Calculated properties

* SiMe(NMe2)3 adsorbed on bare Cu(111), coverage 1.14 per nm², intact: rev-vdW-DF2 shortest bond from adsorbate N to surface Cu 2.41 Å